[r2SCAN+rVV10 with HSE06 band edges + a hydrogenic model with r2SCAN's band mass] ordered Ga0.5Al0.5Sb [P-4m2], Ca_Ga center, ordered alloy, under the most favorable growth conditions for the defect, Δμ_Ca = -2.25 eV and Δμ_Ga = -0.41 eV relative to the elemental phases (remark: not checked against measurements): formation energy at the VBM for charge state 0 = 2.41 eV
[G0W0@ωB97X-D3(BJ)//ωB97X-D3(BJ)] gaseous IrCp(py), name: (cyclopentadienyl)(pyridine)iridium (remark: not checked against measurements): binding energy of occupied level 13, counted from the highest, with levels of like energy grouped = 15.1 eV, binding energy of occupied level 14, counted from the highest, with levels of like energy grouped = 16.2 eV, binding energy of occupied level 15, counted from the highest, with levels of like energy grouped = 17.3 eV, binding energy of occupied level 16, counted from the highest, with levels of like energy grouped = 18.0 eV, binding energy of occupied level 17, counted from the highest, with levels of like energy grouped = 18.3 eV, binding energy of occupied level 18, counted from the highest, with levels of like energy grouped = 19.4 eV
[HSE06-D3(BJ) on r2SCAN+rVV10 geometries] MoSSe bilayer on the AbA BcB-to-AbA CaC sliding path, upper layer S-Mo-Se and lower layer Se-Mo-S (bottom to top), ε_xx = ε_yy = +4%, atomic planes listed from the bottom, A/B/C for anions and a/b/c for cations (remark: not checked against measurements): change in the vacuum-to-vacuum electric potential difference, top minus bottom = 139.5 mV, 2D switchable OOP polarization (half the absolute change in dipole moment per area) = 0.617 pC/m
[r2SCAN meta-GGA] amorphous multicomponent oxide with In, Ga and Zn cations in a mole ratio of 1:4:1, O atom (bonded to 2 Ga and 1 Zn; 3.44 Å from the defect) at an O vacancy (charge +2; the missing O was bonded to 3 Ga; nearest metals Ga at 1.6 Å, Ga at 2.3 Å, Ga at 3.0 Å, Ga at 3.2 Å and Ga at 3.3 Å) (remark: not checked against measurements; a learned potential made the glass; includes a lasting rearrangement of the glass; without the cell's charged background, about 0.2 eV higher per unit of positive charge; with the core hole its sign may differ): O 1s BE shift (initial state only) vs. mean O BE of the defect-free film = 0.42 eV, initial-state O 1s core-level shift (CLS) from the same atom's binding energy in the pristine structure = -0.01 eV
[r2SCAN meta-GGA] amorphous In-Zn oxide (In:Zn = 1:1), O atom (bonded to 2 In and 2 Zn; 3.94 Å from the defect) at an O vacancy (charge 0; the missing O was bonded to 3 In and 1 Zn; nearest metals Zn at 1.6 Å, In at 2.0 Å, In at 2.0 Å, In at 2.9 Å and In at 3.1 Å) (remark: such values missed their lab check; a learned potential made the glass): ¹⁷O C_Q = 2.86 MHz, EFG asymmetry parameter η = 0.52
[TASK] Si occupying one C site near the interface between (1-100)-oriented 4H-SiC and its SiO2 overlayer, on the 4H-SiC side, 2.1 Å from interface 2, site with 4 Si nearest neighbors (remark: one site in one model; a metastable level in HSE06; the same calculation in HSE06 missed its lab check): ε(+1/0) − E_VBM, 4H-SiC = 0.08 eV
[ωB97M-V/SMD//B3LYP-D4] process H2O2 + Zn(OH)(SeH)(H2O)2 → H2O + Zn(OH)(OSeH)(H2O)2 in the aqueous phase, 1 M undissociated species in pure water, implicit solvent only (remark: checked against only a few measurements): Δ_rG(25 °C) = -152.0 kJ mol⁻¹, change in electronic energy on reaction = -166.7 kJ mol⁻¹
[r2SCAN meta-GGA] InAl3As4 [P-43m], Bi on As's site, an ordered alloy: Bader charge on Bi for defect charge state q = +1 = -1.19 e, Bader charge on Bi for defect charge state q = 0 = -1.44 e